V10NbW (P2/m) by DFT-r2SCAN → density of states N(E) averaged over approximately EF ± 0.4 eV 1.436 states/eV per atom, ΔE relative to the C2/m configuration -1.976 meV per atom
PtRh5Al6 (Cmmm) by DFT-r2SCAN → density of states N(E) averaged over approximately EF ± 0.4 eV 0.320 states/eV per atom
Hf6SnBi2 (P-62m), P-62m atomic arrangement with 50% mixed pairs by DFT-r2SCAN → density of states N(E) averaged over approximately EF ± 0.4 eV 0.524 states/eV per atom
La4Bi3Te (Cmmm) by MS-PBEl → density of states N(E) averaged over approximately EF ± 0.4 eV 0.339 states/eV per atom
Y3IrCuNiAl3 (P-6) by DFT-r2SCAN → density of states N(E) averaged over approximately EF ± 0.4 eV 0.742 states/eV per atom
WCu3Al2 (P63/mmc) by GAM → density of states N(E) averaged over approximately EF ± 0.4 eV 0.504 states/eV per atom
ZrCr6Ge6 (P6/mmm), uniaxial strain ∥ [0001]: -2.25%, transverse dimensions constant by MS-PBEl → density of states N(E) averaged over approximately EF ± 0.4 eV 0.698 states/eV per atom
AgTe2O5 (C2/c), (001) biaxial strain, ε = +1.6% by PBEsol+D3(BJ) → density of states N(E) averaged over approximately EF ± 0.4 eV 0.249 states/eV per atom